DFT results

VMo(1 1 0) surface (space group Fd-3m) (slab thickness = 8.6 Å) was studied in PBEsol (remark: doubtful), where its mean density of states in a window of roughly ±0.2 eV centred on E<sub>F</sub> equals 1.044 states/eV per atom.
Within r2SCAN, the (110) surface of Y4RuNi3 (space group P4/mmm) (11.8 Å film) is found to have a mean density of states in a window of roughly ±0.2 eV centred on E<sub>F</sub> of 0.708 states/eV per atom.
FeCoPtNi(1 0 0) surface (space group I-4m2) (slab thickness = 3.7 Å) was studied in r²SCAN+rVV10, where its mean density of states in a window of roughly ±0.2 eV centred on E<sub>F</sub> equals 0.944 states/eV per atom and its largest atomic spin magnetic moment equals 3.328 μ_B.
Within r2SCAN, trizinc diantimonide (space group P-1) is found to have a mean density of states in a window of roughly ±0.2 eV centred on E<sub>F</sub> of 0.026 states/eV per atom.
Within HISS, the (10-10) surface of Ca6AuSb2 (space group P-62m) (21.3 Å film) (remark: doubtful: the k-mesh, or the interpolation on it, may be too coarse) is found to have a mean density of states in a window of roughly ±0.2 eV centred on E<sub>F</sub> of 0.173 states/eV per atom.
Within r2SCAN, a slab model of the (100) surface of CaCuP<sub>2</sub> (thickness ≈ 10 Å, indices referred to the ordered cell, Sr substituted for the outermost Ca) (remark: doubtful) is found to have a mean density of states in a window of roughly ±0.2 eV centred on E<sub>F</sub> of 0.341 states/eV per atom.
Ti<sub>2</sub>Ta<sub>2</sub>Ru<sub>3</sub>Cu (space group R3m) was studied in r2SCAN, where its mean density of states in a window of roughly ±0.2 eV centred on E<sub>F</sub> equals 0.541 states/eV per atom.
A slab model of the (100) surface of ferric oxide (thickness ~10 Å, Al replacing the outermost Fe atoms) was studied in PBEsol, where its mean density of states in a window of roughly ±0.2 eV centred on E<sub>F</sub> equals 0.604 states/eV per atom, its spin polarization P close to the Fermi level equals -99.47 % and its largest atomic spin magnetic moment equals 0.945 μ_B.
Within PBEsol, Sc<sub>5</sub>Ag<sub>4</sub>Zn(1 0 1) surface (space group P4/mmm) (slab thickness = 9.9 Å) is found to have a mean density of states in a window of roughly ±0.2 eV centred on E<sub>F</sub> of 1.201 states/eV per atom.
Within PBEsol, a slab model of the (11-20) surface of Mg<sub>4</sub>PtPdGe<sub>2</sub> (slab thickness of about 9 Å) is found to have a mean density of states in a window of roughly ±0.2 eV centred on E<sub>F</sub> of 0.229 states/eV per atom.
The (110) surface of Ru2CoNi2Al5 (space group P4mm) (8.3 Å film) was studied in PBEsol, where its mean density of states in a window of roughly ±0.2 eV centred on E<sub>F</sub> equals 0.579 states/eV per atom.
BaScZn<sub>2</sub>(1 1 0) surface (space group P4/mmm) (slab thickness = 5.0 Å) was studied in PBEsol, where its mean density of states in a window of roughly ±0.2 eV centred on E<sub>F</sub> equals 1.052 states/eV per atom.
Within vdW-DF2, YCuZn(10-10) surface (space group P-62m) (slab thickness = 12.2 Å) (remark: doubtful) is found to have a mean density of states in a window of roughly ±0.2 eV centred on E<sub>F</sub> of 0.931 states/eV per atom.
Within PBEsol, cobalt pyrovanadate(0 1 0) surface (space group C2/m) (slab thickness = 4.2 Å) is found to have a mean density of states in a window of roughly ±0.2 eV centred on E<sub>F</sub> of 0.714 states/eV per atom, a spin polarization P close to the Fermi level of -82.92 % and a largest atomic spin magnetic moment of 2.337 μ_B.
Within HSE12, Ta<sub>2</sub>RuN<sub>3</sub>(10-10) surface (space group P-62m) (slab thickness = 13.3 Å) is found to have a mean density of states in a window of roughly ±0.2 eV centred on E<sub>F</sub> of 0.240 states/eV per atom.
ScMo<sub>5</sub>(1 0 0) surface (space group Cmmm) (slab thickness = 11.1 Å) was studied in r2SCAN, where its mean density of states in a window of roughly ±0.2 eV centred on E<sub>F</sub> equals 0.774 states/eV per atom.
Within PBEsol, ScRhPtZn(1 1 0) surface (space group F-43m) (slab thickness = 6.6 Å) is found to have a mean density of states in a window of roughly ±0.2 eV centred on E<sub>F</sub> of 0.370 states/eV per atom.
SrLaSi<sub>4</sub>(1 0 0) surface (space group I-4m2) (slab thickness = 4.4 Å) was studied in PBEsol, where its mean density of states in a window of roughly ±0.2 eV centred on E<sub>F</sub> equals 0.635 states/eV per atom.
The (100) surface of W2Mo8Cr (space group C2/m) (7.6 Å film) was studied in HSE12, where its mean density of states in a window of roughly ±0.2 eV centred on E<sub>F</sub> equals 0.552 states/eV per atom.
Within PBEsol, ZrIrNiAl (space group F-43m) is found to have a mean density of states in a window of roughly ±0.2 eV centred on E<sub>F</sub> of 0.650 states/eV per atom, a ⟨v<sub>F</sub>⟩ of 3.955 10⁵ m/s, a G<sub>Hill</sub> of 40.85 GPa, an E<sub>VRH</sub> of 114.5 GPa, an elastic constant C<sub>11</sub> of 219.7 GPa and an elastic constant C<sub>12</sub> of 182.0 GPa.
Ir2NiGe4 (space group C2/m) was studied in HISS, where its mean density of states in a window of roughly ±0.2 eV centred on E<sub>F</sub> equals 0.226 states/eV per atom.
A slab model of the (100) surface of YbCu<sub>2</sub>Si<sub>2</sub> (thickness ~8 Å, Au replacing the outermost Cu atoms) was studied in HSE06, where its mean density of states in a window of roughly ±0.2 eV centred on E<sub>F</sub> equals 0.353 states/eV per atom.
Zr<sub>6</sub>C<sub>3</sub>O<sub>2</sub>(1 1 0) surface (space group C2/m) (slab thickness = 14.1 Å) was studied in LDA, where its mean density of states in a window of roughly ±0.2 eV centred on E<sub>F</sub> equals 0.477 states/eV per atom.
A slab model of the (010) surface of MoCr (~11 Å slab cut parallel to {110} of the cubic parent structure, with V occupying the outermost Cr sites) was studied in SOGGA, where its mean density of states in a window of roughly ±0.2 eV centred on E<sub>F</sub> equals 0.869 states/eV per atom.
Ti<sub>3</sub>S(0 1 0) surface (space group Cmcm) (slab thickness = 9.2 Å) was studied in PBEsol, where its mean density of states in a window of roughly ±0.2 eV centred on E<sub>F</sub> equals 1.070 states/eV per atom.
Within HSE06, Hf<sub>2</sub>ZrNbN<sub>4</sub>(11-20) surface (space group P-6m2) (slab thickness = 7.7 Å) is found to have a mean density of states in a window of roughly ±0.2 eV centred on E<sub>F</sub> of 0.262 states/eV per atom.
Within r2SCAN, a (001) film of Zr3NbBi (about 11 Å thick (on the ordered crystal's own axes), with Sb for the outermost Bi) is found to have a mean density of states in a window of roughly ±0.2 eV centred on E<sub>F</sub> of 1.173 states/eV per atom.
Within r²SCAN+rVV10, OsAl (space group Pm-3m) is found to have a mean density of states in a window of roughly ±0.2 eV centred on E<sub>F</sub> of 0.615 states/eV per atom and a ⟨v<sub>F</sub>⟩ of 7.289 10⁵ m/s.
Within r2SCAN, FeB-type zirconium monogermanide(0 0 1) surface (slab thickness = 10.7 Å) is found to have a mean density of states in a window of roughly ±0.2 eV centred on E<sub>F</sub> of 0.451 states/eV per atom.
Fe<sub>7</sub>Ga<sub>3</sub>(1 0 0) surface (space group C2/m) (slab thickness = 12.7 Å) was studied in r²SCAN+rVV10, where its mean density of states in a window of roughly ±0.2 eV centred on E<sub>F</sub> equals 0.530 states/eV per atom, its spin polarization P close to the Fermi level equals -37.97 % and its largest atomic spin magnetic moment equals 2.982 μ_B.
LaCoSb<sub>2</sub> (space group P4/nmm) was studied in r2SCAN, where its mean density of states in a window of roughly ±0.2 eV centred on E<sub>F</sub> equals 0.489 states/eV per atom, its spin polarization P close to the Fermi level equals -25.67 % and its largest atomic spin magnetic moment equals 1.349 μ_B.
Within WC, Mg<sub>3</sub>Y<sub>3</sub>Au<sub>2</sub>Cu (space group P-62m) is found to have a mean density of states in a window of roughly ±0.2 eV centred on E<sub>F</sub> of 0.793 states/eV per atom.